{"compound": "tetragonal W₈Ru", "space_group": "I4/mmm, no. 139", "method": "HSE", "theoretical energy gap [eV]": 0.00}
{"compound": "trigonal ordered Hf₀.₅Ti₁.₅CAs", "space_group": "P3m1, no. 156", "method": "GGA-PBEsol", "average DOS within approximately ±0.4 eV of the Fermi level [states/eV per atom]": 0.537}
{"compound": "tetragonal TiNb₂Si₂", "space_group": "P4/mbm, no. 127", "system": "Ge_Si defect, 1/12 substitution", "method": "r²SCAN", "substitution energy [eV]": 0.54}
{"compound": "orthorhombic NpPt", "space_group": "Cmcm, no. 63", "system": "(010) surface, t_film = 20.6 Å", "method": "GGA-PBEsol", "surface formation energy [J/m2]": 1.23}
{"compound": "tetragonal VW₄Si₃", "space_group": "I4/mcm, no. 140", "method": "r²SCAN+SOC", "average volume per atom [Å³ per atom]": 13.9}
{"compound": "tetragonal Zr₃GeO₈", "space_group": "I-42m, no. 121", "system": "neutral Liᵢ defect, 24-atom cell, chemical potentials of the pure elements", "method": "HSE", "remark": "doubtful: it includes the strain energy of another functional's geometry", "E_f [eV]": 1.86}
{"compound": "tetragonal TaMoN", "space_group": "P4/nmm, no. 129", "method": "MS-B86bl", "average DOS within approximately ±0.2 eV of the Fermi level [states/eV per atom]": 0.262}
{"compound": "monoclinic ordered Zr₂Co₂Al₀.₅Ga₀.₅", "space_group": "C2/m, no. 12", "method": "BEEF-vdW", "remark": "doubtful: it includes the strain energy of another functional's geometry", "energy of mixing ΔE_mix (reference states: Zr₂Co₂Al and Zr₂Co₂Ga, both in space group Immm) [meV/atom]": -0.429}
{"compound": "tetragonal silicon(IV) sulfide", "space_group": "I-42d, no. 122", "system": "Fe_Si defect, 1/8 substitution", "method": "optB88-vdW", "net magnetic moment of the simulation cell (spin only) [Bohr magnetons]": 4, "largest local spin magnetic moment μ_spin [Bohr magnetons]": 2.989}
{"compound": "monoclinic CaLaO₄", "space_group": "Cm, no. 8", "system": "(010) surface, t_film = 4.0 Å", "method": "GGA-PBEsol", "surface formation energy [J/m2]": 0.77}
{"compound": "tetragonal RuPtNi₃Al₅", "space_group": "P4mm, no. 99", "system": "(110) surface, t_film = 6.3 Å", "method": "HSE", "remark": "doubtful: it includes the strain energy of another functional's geometry", "surface formation energy [J/m2]": 1.77}
{"compound": "orthorhombic MnFe₆CoB₄", "space_group": "Cmm2, no. 35", "system": "neutral Co_Fe defect (next to 4 B, 1 Co, 7 Fe and 3 Mn), supercell size: 36 atoms", "method": "HSE", "average DOS within approximately ±0.4 eV of the Fermi level [states/eV per atom]": 0.290, "spin polarisation near the Fermi level [%]": -22.25, "net magnetic moment of the simulation cell (spin only) [Bohr magnetons]": 60.41, "largest local spin magnetic moment μ_spin [Bohr magnetons]": 3.251}
{"compound": "LiInSi2O6", "space_group": "C2/c", "method": "vdW-DF", "remark": "doubtful: it includes the strain energy of another functional's geometry", "formation energy [eV per atom]": -2.44}
{"compound": "monoclinic AgP₃O₈", "space_group": "C2/m, no. 12", "system": "(110) surface, t_film = 12.3 Å", "method": "LDA", "theoretical E_g^dir [eV]": 2.563}
{"compound": "InGa5P6", "space_group": "P2", "system": "neutral In-on-Ga antisite (site 1 of 3), 24-atom cell", "method": "r²SCAN", "avg. 1NN radial relaxation around the defect (+ outward, − inward) [angstrom]": 0.126, "max. displacement of host atoms [angstrom]": 0.137}
{"compound": "Fe7Co5PdNi", "space_group": "P4mm", "method": "r²SCAN", "C13 [GPa]": 168.0, "C33 [GPa]": 238.7, "C44 [GPa]": 130.1, "largest local spin magnetic moment μ_spin [Bohr magnetons]": 3.219, "Poisson's ratio (Voigt–Reuss–Hill average)": 0.314}